Simulation summary

Ag1 Al1 Ca1 Ga2 [I-4m2, tetragonal] by DFT (r2SCAN) -> unscreened plasma energy of free electrons 5.47 eV, least unscreened plasma energy over polarisations 5.33 eV, lowest plasmon 13.36 eV, sunlight absorbed by an opaque piece 43 %, daylight through a 10 nm film 23 %, width of hyperbolic range 0.00 eV
CrRu3 [Imm2] by DFT (r2SCAN) -> shear modulus 156 GPa, Young's modulus 390 GPa, Poisson ratio 0.25, density 11 g/cm³, hydrostatic bulk modulus 264 GPa, universal anisotropy index 0.06
Ba1 In2 Te4 [P4/nbm, tetragonal] by r2SCAN+rVV10 -> theoretical band gap 1.21 eV
Br6 Ga1 Tl2 Y1 [R3, rhombohedral] by r2SCAN+SOC -> valence spin splitting 0.00 meV, conduction spin splitting 96 meV, conduction spin splitting coefficient α 0.41 eV Å
Ba2 In2 Sn5 [P4/mmm, tetragonal] by DFT (r2SCAN) -> plasma frequency 5.18 eV, rms Fermi velocity 8.25 ×10⁵ m/s, resistivity times mean free path 16.0 ×10⁻¹⁶ Ω m², lowest plasma frequency 4.07 eV, highest plasma frequency 5.66 eV, resistivity times mean free path along best axis 14.1 ×10⁻¹⁶ Ω m²
In1 Nd1 Rh1 [P-62m, hexagonal] by DFT (r2SCAN) -> mean interband ε2 from 800 to 2500 nm 43
In1 K1 Sb1 [C2/m, monoclinic] by hybrid DFT (HSE06) -> theoretical band gap 0.59 eV
Ag6 Cl12 Pa1 [R-3, rhombohedral] by r2SCAN+rVV10 -> theoretical band gap with spin-orbit coupling 0.00 eV
O4 Pr1 Ta1 [P21/c, monoclinic] by DFT (r2SCAN) -> electron mass (at 5° from c) 0.60 m_e, electron mass (along b) 3.0 m_e, electron mass (at 5° from the normal to the bc plane) 3.9 m_e
Au1 Ba1 Te3 V1 [P21/m, monoclinic] by r2SCAN+rVV10 -> volume 29.5 Å³ per atom
NiPtPoO6 [P42nm] by hybrid DFT (HSE06) -> sizes of the largest moments within atomic spheres (Ni) 1.67 μB
Ag1 F5 Na1 [C2/c, monoclinic] by DFT (r2SCAN) -> energy of formation -1.61 eV per atom